{"formula": "Y2Ge5", "sg": "Pmmn", "xc": "PBEsol", "remark": "without LO-TO splitting", "top zone-centre optical mode [cm^-1]": 253}
{"formula": "Sr2V2O7", "sg": "C2/m", "xc": "PBEsol", "remark": "without LO-TO splitting", "top zone-centre optical mode [cm^-1]": 909}
{"formula": "CaIrP", "sg": "I4_1md", "xc": "PBEsol", "remark": "without LO-TO splitting", "top zone-centre optical mode [cm^-1]": 394}
{"formula": "Ti7Ni6", "sg": "R-3m", "xc": "PBEsol", "remark": "without LO-TO splitting", "top zone-centre optical mode [cm^-1]": 362}